compound  symmetry  system  theory  remark  conduction-band effective mass [m_e]
SrS3  Aea2  -  GGA-PBEsol  doubtful: two programs disagree under PBEsol  0.67
AgF2H  #166  +2% (0001) biaxial strain, out-of-plane dimension fixed  GGA-PBEsol  -  0.56